crystal & case & functional & remark & Hf 4f7/2 XPS binding energy referred to the vacuum level of the surface before adsorption and calibrated to a single measured peak [eV] \\
\hline
amorphous HfO2 surface with OH at an areal density of 6.7 nm⁻² & surface Hf atom (bonded to 6 O, and to N of the adsorbate; 1.4 Å below the adsorbate-free surface's top heavy atom) beside intact adsorbed ZrCp(NMe2)3, at a coverage of 0.84/nm² & PBEsol ΔSCF on r2SCAN+rVV10 geometries & its lab check passed, but had no case like this; one small patch, and a learned potential made the glass; its calibration, in a metal, may not carry over; a bond of the surface opens; less sure for a transition metal in a compound & 20.68 \\
amorphous SiO2 surface with OH at an areal density of 4.1 nm⁻² & Hf atom (in C7H11HfN; bonded to N and 5 C, and to 2 O of the surface) of the adsorbed product of the step O-H* + O-Hf(C5H5)(NMe2)2* → (O)2Hf(C5H5)(NMe2)* + HNMe2 (earlier: HfCp(NMe2)3 binds at O-H and loses NMe2 as HNMe2), at a coverage of 0.69/nm² & PBEsol ΔSCF on r2SCAN+rVV10 geometries & its lab check passed, but had no case like this; one small patch, and a learned potential made the glass; the surface is metastable, as it has a lower form; its calibration, in a metal, may not carry over; the product may have lower forms; less sure for a transition metal in a compound & 22.12 \\